Computed values

When MgZnO2 (P3m1) (+1.5% biaxial strain in the (11-20) plane) is calculated with rigid-ion Morse (force field), the elastic strain energy is 2.399 meV atom⁻¹ and the average of the two in-plane principal stresses (tension taken as positive) is 2.243 GPa.
We ran LDA on RbAgGeF₆ (P3m1, trigonal) (uniaxial ε_[0001] = +1.6%, ε_⊥ = 0) (remark: doubtful: it relaxed to a cell whose proportions differ from the given one's by over 8%) and found that its elastic strain energy is 0.339 meV atom⁻¹ and its longitudinal stress in uniaxial tension (+) or compression (−) is 0.453 GPa.